When trigonal HfSe2Te2Zr (space group P-3m1, No. 164) is calculated with SCAN+rVV10, the formation energy is -1.20 eV/atom.

When Sc2O2S (space group P-3m1) (-3% uniaxial strain along [0001]) is calculated with N12, the E_strain is 7.642 meV/atom and the longitudinal stress in uniaxial tension (+) or compression (−) is -5.947 GPa.